DFT results

Pd2NiSn (space group P4/mmm); GGA-PBEsol; mean ρ0 × λ over crystal directions 42.68 10⁻¹⁶ Ω m²; resistivity–mean free path product in the basal plane 51.32 10⁻¹⁶ Ω m²; out-of-plane (c-axis) ρλ product 31.94 10⁻¹⁶ Ω m²; Poisson's ratio (Hill) 0.322; longitudinal sound velocity vl (polycrystalline) 5.021 km s⁻¹; transverse elastic wave velocity in the polycrystal 2.572 km s⁻¹
SrIrGe2 (space group R-3m); GGA-PBEsol; mean ρ0 × λ over crystal directions 16.17 10⁻¹⁶ Ω m²; resistivity–mean free path product in the basal plane 12.35 10⁻¹⁶ Ω m²; out-of-plane (c-axis) ρλ product 42.39 10⁻¹⁶ Ω m²; Poisson's ratio (Hill) 0.327; longitudinal sound velocity vl (polycrystalline) 3.901 km s⁻¹; transverse elastic wave velocity in the polycrystal 1.979 km s⁻¹
Cd2InPt (space group No. 123); GGA-PBEsol; mean ρ0 × λ over crystal directions 10.21 10⁻¹⁶ Ω m²; resistivity–mean free path product in the basal plane 10.15 10⁻¹⁶ Ω m²; out-of-plane (c-axis) ρλ product 10.33 10⁻¹⁶ Ω m²; Poisson's ratio (Hill) 0.409; longitudinal sound velocity vl (polycrystalline) 3.389 km s⁻¹; transverse elastic wave velocity in the polycrystal 1.332 km s⁻¹
Pt2AgB (space group P-3m1); GGA-PBEsol; mean ρ0 × λ over crystal directions 14.56 10⁻¹⁶ Ω m²; resistivity–mean free path product in the basal plane 17.10 10⁻¹⁶ Ω m²; out-of-plane (c-axis) ρλ product 11.23 10⁻¹⁶ Ω m²; Poisson's ratio (Hill) 0.405; longitudinal sound velocity vl (polycrystalline) 3.854 km s⁻¹; transverse elastic wave velocity in the polycrystal 1.537 km s⁻¹
MgRu2W (space group No. 123); GGA-PBEsol; mean ρ0 × λ over crystal directions 16.88 10⁻¹⁶ Ω m²; resistivity–mean free path product in the basal plane 12.89 10⁻¹⁶ Ω m²; out-of-plane (c-axis) ρλ product 44.41 10⁻¹⁶ Ω m²; Poisson's ratio (Hill) 0.270; longitudinal sound velocity vl (polycrystalline) 5.315 km s⁻¹; transverse elastic wave velocity in the polycrystal 2.984 km s⁻¹
BaCa2Al (space group P4/mmm); GGA-PBEsol; mean ρ0 × λ over crystal directions 15.29 10⁻¹⁶ Ω m²; resistivity–mean free path product in the basal plane 14.48 10⁻¹⁶ Ω m²; out-of-plane (c-axis) ρλ product 17.21 10⁻¹⁶ Ω m²; Poisson's ratio (Hill) 0.208; longitudinal sound velocity vl (polycrystalline) 3.681 km s⁻¹; transverse elastic wave velocity in the polycrystal 2.236 km s⁻¹
HfPdPtZn (space group No. 119); GGA-PBEsol; mean ρ0 × λ over crystal directions 46.73 10⁻¹⁶ Ω m²; resistivity–mean free path product in the basal plane 34.04 10⁻¹⁶ Ω m²; out-of-plane (c-axis) ρλ product 183.9 10⁻¹⁶ Ω m²; Poisson's ratio (Hill) 0.369
MoRu2Co (space group P4/mmm), on the lattice of TaRu2Co; GGA-PBEsol; mean ρ0 × λ over crystal directions 7.067 10⁻¹⁶ Ω m²; resistivity–mean free path product in the basal plane 6.693 10⁻¹⁶ Ω m²; out-of-plane (c-axis) ρλ product 7.955 10⁻¹⁶ Ω m²
NbW3 (space group No. 123); GGA-PBEsol; mean ρ0 × λ over crystal directions 8.551 10⁻¹⁶ Ω m²; resistivity–mean free path product in the basal plane 8.618 10⁻¹⁶ Ω m²; out-of-plane (c-axis) ρλ product 8.421 10⁻¹⁶ Ω m²; Poisson's ratio (Hill) 0.305; longitudinal sound velocity vl (polycrystalline) 5.227 km s⁻¹; transverse elastic wave velocity in the polycrystal 2.769 km s⁻¹
Cd2Nb (space group No. 191); GGA-PBEsol; mean ρ0 × λ over crystal directions 11.21 10⁻¹⁶ Ω m²; resistivity–mean free path product in the basal plane 16.03 10⁻¹⁶ Ω m²; out-of-plane (c-axis) ρλ product 7.003 10⁻¹⁶ Ω m²; Poisson's ratio (Hill) 0.324; longitudinal sound velocity vl (polycrystalline) 4.429 km s⁻¹; transverse elastic wave velocity in the polycrystal 2.258 km s⁻¹
AuHfZn (space group No. 187); GGA-PBEsol; mean ρ0 × λ over crystal directions 10.00 10⁻¹⁶ Ω m²; resistivity–mean free path product in the basal plane 19.52 10⁻¹⁶ Ω m²; out-of-plane (c-axis) ρλ product 5.062 10⁻¹⁶ Ω m²; Poisson's ratio (Hill) 0.321; longitudinal sound velocity vl (polycrystalline) 3.930 km s⁻¹; transverse elastic wave velocity in the polycrystal 2.017 km s⁻¹
Al2CuPd (space group No. 123); GGA-PBEsol; mean ρ0 × λ over crystal directions 10.79 10⁻¹⁶ Ω m²; resistivity–mean free path product in the basal plane 10.71 10⁻¹⁶ Ω m²; out-of-plane (c-axis) ρλ product 10.96 10⁻¹⁶ Ω m²; Poisson's ratio (Hill) 0.347; longitudinal sound velocity vl (polycrystalline) 5.695 km s⁻¹; transverse elastic wave velocity in the polycrystal 2.759 km s⁻¹
CaNi2Si (space group No. 166); GGA-PBEsol; mean ρ0 × λ over crystal directions 9.398 10⁻¹⁶ Ω m²; resistivity–mean free path product in the basal plane 6.711 10⁻¹⁶ Ω m²; out-of-plane (c-axis) ρλ product 47.19 10⁻¹⁶ Ω m²; Poisson's ratio (Hill) 0.300; longitudinal sound velocity vl (polycrystalline) 5.557 km s⁻¹; transverse elastic wave velocity in the polycrystal 2.972 km s⁻¹
IrPtW2 (space group No. 139); GGA-PBEsol; mean ρ0 × λ over crystal directions 8.650 10⁻¹⁶ Ω m²; resistivity–mean free path product in the basal plane 7.469 10⁻¹⁶ Ω m²; out-of-plane (c-axis) ρλ product 12.65 10⁻¹⁶ Ω m²; Poisson's ratio (Hill) 0.263; longitudinal sound velocity vl (polycrystalline) 5.370 km s⁻¹; transverse elastic wave velocity in the polycrystal 3.047 km s⁻¹
HfTiNbZn (space group P4mm); GGA-PBEsol; mean ρ0 × λ over crystal directions 8.220 10⁻¹⁶ Ω m²; resistivity–mean free path product in the basal plane 6.690 10⁻¹⁶ Ω m²; out-of-plane (c-axis) ρλ product 15.15 10⁻¹⁶ Ω m²; Poisson's ratio (Hill) 0.386
V2PdCu (space group P4/mmm); GGA-PBEsol; mean ρ0 × λ over crystal directions 7.505 10⁻¹⁶ Ω m²; resistivity–mean free path product in the basal plane 6.165 10⁻¹⁶ Ω m²; out-of-plane (c-axis) ρλ product 13.27 10⁻¹⁶ Ω m²; Poisson's ratio (Hill) 0.312; longitudinal sound velocity vl (polycrystalline) 6.082 km s⁻¹; transverse elastic wave velocity in the polycrystal 3.181 km s⁻¹
ordered Ta0.5Nb0.5V2 (space group No. 216); GGA-PBEsol; mean ρ0 × λ over crystal directions 8.159 10⁻¹⁶ Ω m²; Poisson's ratio (Hill) 0.425; longitudinal sound velocity vl (polycrystalline) 5.256 km s⁻¹; transverse elastic wave velocity in the polycrystal 1.897 km s⁻¹; Debye temperature from elastic constants 262.1 K
InSc2Zr (space group No. 123); GGA-PBEsol; mean ρ0 × λ over crystal directions 13.71 10⁻¹⁶ Ω m²; resistivity–mean free path product in the basal plane 10.93 10⁻¹⁶ Ω m²; out-of-plane (c-axis) ρλ product 27.93 10⁻¹⁶ Ω m²; Poisson's ratio (Hill) 0.257; longitudinal sound velocity vl (polycrystalline) 4.971 km s⁻¹; transverse elastic wave velocity in the polycrystal 2.844 km s⁻¹
PtRhScSn (space group No. 119); GGA-PBEsol; mean ρ0 × λ over crystal directions 31.71 10⁻¹⁶ Ω m²; resistivity–mean free path product in the basal plane 48.52 10⁻¹⁶ Ω m²; out-of-plane (c-axis) ρλ product 18.73 10⁻¹⁶ Ω m²; Poisson's ratio (Hill) 0.337; longitudinal sound velocity vl (polycrystalline) 4.694 km s⁻¹; transverse elastic wave velocity in the polycrystal 2.326 km s⁻¹
AgScY (space group No. 107); GGA-PBEsol; mean ρ0 × λ over crystal directions 13.36 10⁻¹⁶ Ω m²; resistivity–mean free path product in the basal plane 11.19 10⁻¹⁶ Ω m²; out-of-plane (c-axis) ρλ product 21.88 10⁻¹⁶ Ω m²; Poisson's ratio (Hill) 0.325; longitudinal sound velocity vl (polycrystalline) 4.141 km s⁻¹; transverse elastic wave velocity in the polycrystal 2.110 km s⁻¹
SrAu2P (space group I-4m2); GGA-PBEsol; mean ρ0 × λ over crystal directions 19.53 10⁻¹⁶ Ω m²; resistivity–mean free path product in the basal plane 22.84 10⁻¹⁶ Ω m²; out-of-plane (c-axis) ρλ product 15.14 10⁻¹⁶ Ω m²; Poisson's ratio (Hill) 0.392
AgCu (space group No. 166); GGA-PBEsol; mean ρ0 × λ over crystal directions 7.644 10⁻¹⁶ Ω m²; resistivity–mean free path product in the basal plane 7.527 10⁻¹⁶ Ω m²; out-of-plane (c-axis) ρλ product 7.888 10⁻¹⁶ Ω m²; Poisson's ratio (Hill) 0.357; longitudinal sound velocity vl (polycrystalline) 4.419 km s⁻¹; transverse elastic wave velocity in the polycrystal 2.081 km s⁻¹
Cu2HfIr (space group No. 123); GGA-PBEsol; mean ρ0 × λ over crystal directions 9.889 10⁻¹⁶ Ω m²; resistivity–mean free path product in the basal plane 7.671 10⁻¹⁶ Ω m²; out-of-plane (c-axis) ρλ product 23.45 10⁻¹⁶ Ω m²; Poisson's ratio (Hill) 0.357; longitudinal sound velocity vl (polycrystalline) 4.368 km s⁻¹; transverse elastic wave velocity in the polycrystal 2.062 km s⁻¹
PtLi2In (space group P4/mmm); GGA-PBEsol; mean ρ0 × λ over crystal directions 10.10 10⁻¹⁶ Ω m²; resistivity–mean free path product in the basal plane 9.534 10⁻¹⁶ Ω m²; out-of-plane (c-axis) ρλ product 11.44 10⁻¹⁶ Ω m²; Poisson's ratio (Hill) 0.298; longitudinal sound velocity vl (polycrystalline) 3.580 km s⁻¹; transverse elastic wave velocity in the polycrystal 1.921 km s⁻¹
VTaCN (space group P-6m2); GGA-PBEsol; mean ρ0 × λ over crystal directions 8.306 10⁻¹⁶ Ω m²; resistivity–mean free path product in the basal plane 12.08 10⁻¹⁶ Ω m²; out-of-plane (c-axis) ρλ product 5.112 10⁻¹⁶ Ω m²; Poisson's ratio (Hill) 0.332; longitudinal sound velocity vl (polycrystalline) 6.642 km s⁻¹; transverse elastic wave velocity in the polycrystal 3.332 km s⁻¹
La2SbTe (space group No. 160); GGA-PBEsol; mean ρ0 × λ over crystal directions 23.65 10⁻¹⁶ Ω m²; resistivity–mean free path product in the basal plane 20.14 10⁻¹⁶ Ω m²; out-of-plane (c-axis) ρλ product 36.31 10⁻¹⁶ Ω m²; Poisson's ratio (Hill) 0.295; longitudinal sound velocity vl (polycrystalline) 3.771 km s⁻¹; transverse elastic wave velocity in the polycrystal 2.033 km s⁻¹
Ag2Ti (space group No. 191); GGA-PBEsol; mean ρ0 × λ over crystal directions 9.734 10⁻¹⁶ Ω m²; resistivity–mean free path product in the basal plane 11.89 10⁻¹⁶ Ω m²; out-of-plane (c-axis) ρλ product 7.146 10⁻¹⁶ Ω m²; Poisson's ratio (Hill) 0.352; longitudinal sound velocity vl (polycrystalline) 4.613 km s⁻¹; transverse elastic wave velocity in the polycrystal 2.206 km s⁻¹
ordered CuS0.5Te0.5 (space group No. 115); GGA-PBEsol; mean ρ0 × λ over crystal directions 13.13 10⁻¹⁶ Ω m²; resistivity–mean free path product in the basal plane 10.73 10⁻¹⁶ Ω m²; out-of-plane (c-axis) ρλ product 23.73 10⁻¹⁶ Ω m²; Poisson's ratio (Hill) 0.411; longitudinal sound velocity vl (polycrystalline) 4.153 km s⁻¹; transverse elastic wave velocity in the polycrystal 1.615 km s⁻¹
ScTi (space group P-6m2), 3 + 3 superlattice; GGA-PBEsol; mean ρ0 × λ over crystal directions 15.02 10⁻¹⁶ Ω m²; resistivity–mean free path product in the basal plane 13.70 10⁻¹⁶ Ω m²; out-of-plane (c-axis) ρλ product 18.59 10⁻¹⁶ Ω m²
BaCu2In (space group No. 160); GGA-PBEsol; mean ρ0 × λ over crystal directions 18.10 10⁻¹⁶ Ω m²; resistivity–mean free path product in the basal plane 14.36 10⁻¹⁶ Ω m²; out-of-plane (c-axis) ρλ product 37.69 10⁻¹⁶ Ω m²; Poisson's ratio (Hill) 0.368; longitudinal sound velocity vl (polycrystalline) 3.191 km s⁻¹; transverse elastic wave velocity in the polycrystal 1.460 km s⁻¹
YRuZn2 (space group I4/mmm); GGA-PBEsol; mean ρ0 × λ over crystal directions 14.06 10⁻¹⁶ Ω m²; resistivity–mean free path product in the basal plane 13.32 10⁻¹⁶ Ω m²; out-of-plane (c-axis) ρλ product 15.79 10⁻¹⁶ Ω m²; Poisson's ratio (Hill) 0.369; longitudinal sound velocity vl (polycrystalline) 4.519 km s⁻¹; transverse elastic wave velocity in the polycrystal 2.057 km s⁻¹
InPdSr (space group No. 187); GGA-PBEsol; mean ρ0 × λ over crystal directions 12.24 10⁻¹⁶ Ω m²; resistivity–mean free path product in the basal plane 11.28 10⁻¹⁶ Ω m²; out-of-plane (c-axis) ρλ product 14.76 10⁻¹⁶ Ω m²; Poisson's ratio (Hill) 0.411